Computed values

## A15 Nb3Ge, Mg_Nb, 16.7% Mg-doped
optB88-vdW results
near-Fermi-level density of states (DOS, window half-width ≈ 0.4 eV): 0.735 states/eV per atom

## tetragonal Y2PtAl (space group #123)
SCAN+rVV10 results
near-Fermi-level density of states (DOS, window half-width ≈ 0.4 eV): 0.416 states/eV per atom

## orthorhombic GeSiC3 (space group #44), B_C (next to 3 C), 1 of 30 replaced
GFN1-xTB (tight binding) results
near-Fermi-level density of states (DOS, window half-width ≈ 0.4 eV): 0.088 states/eV per atom

## trigonal Sn2TiSe6 (space group #162)
rev-vdW-DF2 results
near-Fermi-level density of states (DOS, window half-width ≈ 0.4 eV): 0.576 states/eV per atom

## cubic Sr2TaNbO6 (space group #225)
WC results
near-Fermi-level density of states (DOS, window half-width ≈ 0.4 eV): 0.255 states/eV per atom

## triclinic Ag7Al3 (space group #1)
DFT-PBEsol results
near-Fermi-level density of states (DOS, window half-width ≈ 0.4 eV): 0.259 states/eV per atom

## Ag2SbTe2Se (space group Cmc21)
r²SCAN-L results
near-Fermi-level density of states (DOS, window half-width ≈ 0.4 eV): 0.677 states/eV per atom

## tetragonal CeMo2CSi2 (space group #123)
rVV10 results
near-Fermi-level density of states (DOS, window half-width ≈ 0.4 eV): 1.407 states/eV per atom

## tetragonal TaMo3 (space group #123), V_Mo[0] (site 4 of 4), calculated in a cell of 32 atoms
DFT-r2SCAN results
near-Fermi-level density of states (DOS, window half-width ≈ 0.4 eV): 0.598 states/eV per atom

## cubic Ag3SbO4 (space group #218)
DFT-PBEsol results
near-Fermi-level density of states (DOS, window half-width ≈ 0.4 eV): 0.398 states/eV per atom
highest phonon frequency at q = 0 for the cell used in the calculation: 628.5 1/cm

## tetragonal RuRh2Pd (space group #123), Au_Ru, 1 of 8 replaced
DFT (LDA) results
near-Fermi-level density of states (DOS, window half-width ≈ 0.4 eV): 1.220 states/eV per atom

## hexagonal RhCo3 (space group #194), C_i[0], calculated in a cell of 24 atoms
DFT-r2SCAN results
near-Fermi-level density of states (DOS, window half-width ≈ 0.4 eV): 0.773 states/eV per atom
spin polarization P close to the Fermi level: -59.81 %
maximum local spin moment: 2.037 Bohr magnetons

## Ba5V5O14 (space group P-3m1), Hf substituting for V (site 2 of 3), 1 in 5
BEEF-vdW results
near-Fermi-level density of states (DOS, window half-width ≈ 0.4 eV): 0.361 states/eV per atom
spin polarization P close to the Fermi level: 79.17 %
total spin magnetic moment of the cell: 4 Bohr magnetons
maximum local spin moment: 1.603 Bohr magnetons

## monoclinic Sr3Pd7Si2 (space group #12), Sr_i[0], calculated in a cell of 36 atoms
vdW-DF3-opt2 results
near-Fermi-level density of states (DOS, window half-width ≈ 0.4 eV): 0.411 states/eV per atom

## Hf2Mo4CN5 (space group C2)
HISS results
near-Fermi-level density of states (DOS, window half-width ≈ 0.4 eV): 0.286 states/eV per atom

## cubic Ti2NbSn (space group #225), V_Nb[0], calculated in a cell of 32 atoms
DFT-PBEsol results
near-Fermi-level density of states (DOS, window half-width ≈ 0.4 eV): 0.787 states/eV per atom

## rhombohedral Sc4Au3Ge (space group #166), V_Au[0] (next to 3 Au, 3 Ge and 8 Sc), calculated in a cell of 32 atoms
DFT-PBEsol results
near-Fermi-level density of states (DOS, window half-width ≈ 0.4 eV): 0.841 states/eV per atom

## hexagonal LaAg3Al2 (space group #191), In_Al, 1 of 12 replaced
HISS results
near-Fermi-level density of states (DOS, window half-width ≈ 0.4 eV): 0.438 states/eV per atom

## tetragonal IrAl2O6 (space group #136), V_O[0] (site 2 of 2), calculated in a cell of 36 atoms
rMS-RPBEl results
near-Fermi-level density of states (DOS, window half-width ≈ 0.4 eV): 0.440 states/eV per atom

## hexagonal Zr5NiSb3 (space group #193), Sc_Zr (8-fold site), 1 of 20 replaced
OFR2 results
near-Fermi-level density of states (DOS, window half-width ≈ 0.4 eV): 0.672 states/eV per atom

## rhombohedral HfTa2MoC3 (space group #160), Pb_Ta (site 1 of 2), 1 of 8 replaced
HISS results
near-Fermi-level density of states (DOS, window half-width ≈ 0.4 eV): 0.119 states/eV per atom

## tetragonal Ag3SiTe4 (space group #121), As_Si, 1 of 5 replaced
DFT-PBEsol results
near-Fermi-level density of states (DOS, window half-width ≈ 0.4 eV): 0.471 states/eV per atom

## L21 ScAg2In, V_Ag[0], calculated in a cell of 64 atoms
SG4 results
remark: doubtful
near-Fermi-level density of states (DOS, window half-width ≈ 0.4 eV): 0.466 states/eV per atom

## tetragonal Rh2PtNi (space group #123)
rev-vdW-DF2 results
near-Fermi-level density of states (DOS, window half-width ≈ 0.4 eV): 1.489 states/eV per atom
spin polarization P close to the Fermi level: -18.72 %
maximum local spin moment: 0.801 Bohr magnetons

## rhombohedral MgTi2C (space group #166)
DFT-HSE06 results
near-Fermi-level density of states (DOS, window half-width ≈ 0.4 eV): 0.372 states/eV per atom

## C15 TiCo2, Ga_Co, 6.25% Ga-doped
DFT-PBEsol results
near-Fermi-level density of states (DOS, window half-width ≈ 0.4 eV): 1.375 states/eV per atom

## monoclinic LaRuSi2 (space group #11), Y_La, 1 of 8 replaced
DFT-HSE06 results
near-Fermi-level density of states (DOS, window half-width ≈ 0.4 eV): 0.304 states/eV per atom

## Ti2AlC MAX phase, Ir_Al, 25% Ir-doped
DFT-PBEsol results
near-Fermi-level density of states (DOS, window half-width ≈ 0.4 eV): 0.474 states/eV per atom

## CuSbTe (space group P213)
PBEsol+D3 results
near-Fermi-level density of states (DOS, window half-width ≈ 0.4 eV): 0.501 states/eV per atom

## rhombohedral Bi (space group #166), Sr_Bi, 1 of 32 replaced
DFT-PBEsol results
near-Fermi-level density of states (DOS, window half-width ≈ 0.4 eV): 0.367 states/eV per atom

## orthorhombic HfNb6MoN8 (space group #25)
DFT-HSE06 results
near-Fermi-level density of states (DOS, window half-width ≈ 0.4 eV): 0.162 states/eV per atom

## Zr3TiV6Ir2 (space group R3m)
DFT-r2SCAN results
near-Fermi-level density of states (DOS, window half-width ≈ 0.4 eV): 0.747 states/eV per atom
Hill shear modulus: 76.45 GPa
Young's modulus (Voigt–Reuss–Hill average): 202.2 GPa
Zr2V3Ir–Ti2V3Ir mixing energy (R-3m endmembers as reference): 6.529 meV/atom
Poisson's ratio (Voigt–Reuss–Hill average): 0.322
polycrystalline longitudinal elastic wave velocity vl: 5.793 km/s